Calculated properties

compound  symmetry  case  functional  result
Ag2 Ir1 Mo2 Pt3  Pmm2  uniaxial strain ε = -2% along [001]  r2SCAN  lattice constant a 2.765 angstrom; unit-cell edge length b 4.593 angstrom; cell parameter along the c axis 9.661 angstrom; D_calc 16.04 g/cm3; average nearest-neighbor distance 2.763 angstrom; shortest Pt–neighbor distance in the first coordination shell 2.765 angstrom
N3 O1 Ta1 Y2  Immm  -  N12-SX  theoretical lowest direct bandgap 1.342 eV